Zn₂HfSnO₆ (R3, no. 146), uniaxially strained by -0.5% along [11-20]; DFT (PBEsol); E(ε) − E(0): 0.224 meV/atom; uniaxial normal stress (compression negative): -1.098 GPa
Ga₂Al₂Sb₃P (P3m1, no. 156); DFT (PBEsol); volume per atom: 26.6 Å3/atom
Sr₂CaO₃ (P-3m1, no. 164), -1.2% (0001) biaxial strain; rigid-ion Morse (force field); frequency of the lowest Γ-point optical mode (negative values denote imaginary frequencies): 111.6 cm^-1
CO2 (Ima2), -1% biaxial strain in the (010) plane; PBE+D3(BJ); E(ε) − E(0): 1.789 meV/atom; half-trace of the in-plane stress tensor (compression negative): -3.229 GPa
Ga₂NP (Cm, no. 8), uniaxially strained by +1% along [001]; DFT (PBEsol); E(ε) − E(0): 0.701 meV/atom; uniaxial normal stress (compression negative): 1.720 GPa
BaHfAl₄ (F-43m, no. 216), -1% (111) biaxial strain; MACE-MPA-0 (machine-learned potential); E(ε) − E(0): 1.755 meV/atom; half-trace of the in-plane stress tensor (compression negative): -1.363 GPa
ordered Sn₀.₅Si₀.₅C (P-4m2, no. 115); DFT-LDA; volume per atom: 12.8 Å3/atom
Ag₅CuGe₂ (Pm, no. 6); PET-MAD-S 1.6 (machine-learned potential); Voigt–Reuss–Hill shear modulus: 17.00 GPa; Young's modulus E in the Hill approximation: 48.10 GPa
TlScF₄ (P4/mmm, no. 123), uniaxially strained by +1% along [001]; PET-MAD-S 1.6 (machine-learned potential); volume per atom: 18.0 Å3/atom
LiCu₇O₄ (C2/m, no. 12); PBE+D4 (remark: doubtful); directional harmonic mean hole mass ⟨1/mh*⟩⁻¹: 0.424 mₑ
HfPbGeSiO₈ (P-1, no. 2); DFT-LDA; directional harmonic mean hole mass ⟨1/mh*⟩⁻¹: 1.624 mₑ
Zr₄S₄SeTe₃ (R3m, no. 160); DFT (PBEsol); formation energy from the elements: -1.25 eV/atom
Ca₂In₂O₅ (Ima2, no. 46); DFT (PBEsol); frequency of the lowest Γ-point optical mode (negative values denote imaginary frequencies): 57.76 cm^-1
KLiTa₂O₆ (Cmmm, no. 65); SevenNet-0 (machine-learned potential); frequency of the lowest Γ-point optical mode (negative values denote imaginary frequencies): -228.3 cm^-1
tetragonal Mo₅Si₃ (I4/mcm, no. 140), +3% (110) biaxial strain; PET-OMat-S (machine-learned potential); E(ε) − E(0): 32.97 meV/atom; half-trace of the in-plane stress tensor (compression negative): 11.53 GPa
BaSrNb2O6 (P4/mmm), +3% biaxial strain in the (100) plane; SevenNet-l3i5 (machine-learned potential); E(ε) − E(0): 25.44 meV/atom; half-trace of the in-plane stress tensor (compression negative): 9.221 GPa
ZrSi₅C₆ (P3m1, no. 156); PET-OMAD-S (machine-learned potential); frequency of the lowest Γ-point optical mode (negative values denote imaginary frequencies): 31.36 cm^-1
CdZnW2O8 (P2), +1.5% biaxial strain in the (010) plane; DFT (PBEsol); volume per atom: 11.9 Å3/atom
Ba₂TiSnO₆ (Fm-3m, no. 225); DFT (PBE); me*: 0.47 mₑ
ordered In₀.₇₅Al₀.₂₅N (C2/m, no. 12), uniaxially strained by +1% along [010]; DFT (PBE); a-axis lattice constant: 10.71 Å; cell parameter along the b axis: 3.253 Å; c: 5.598 Å; D_calc: 7.398 g/cm3; mean nearest-neighbour (NN) spacing: 2.203 Å; shortest In–X distance (X in the first shell): 2.268 Å
B2 WMo (Pm-3m); MS2; mean density of states in a window of roughly ±0.2 eV centred on EF: 0.488 states/eV per atom; average Fermi velocity: 6.451 10⁵ m/s
HfTi₃AlN₃ (P-6m2, no. 187), uniaxially strained by -2% along [11-20]; PET-OMat-S (machine-learned potential); volume per atom: 11.9 Å3/atom
Hf2ZrNbO8 (Amm2), +1.5% uniaxial strain along [100], other dimensions held; DFT (PBEsol); mean nearest-neighbour (NN) spacing: 2.063 Å; shortest Zr–X distance (X in the first shell): 2.083 Å; first-shell Zr bond distance (max.): 2.363 Å
LiMgGa2Ge2 (P3m1); AM05; formation energy from the elements: -0.15 eV/atom